Simulation summary

compound; symmetry; system; method; remark; result
CaHgI3; R3c, no. 161; -; PET-MAD-S 1.6 (machine-learned potential); without LO-TO splitting; highest Γ-point phonon frequency 166 1/cm
SnPtS3Se; -; sheet; PBE0@PBE; doubtful; CBM depth below vacuum 4.48 eV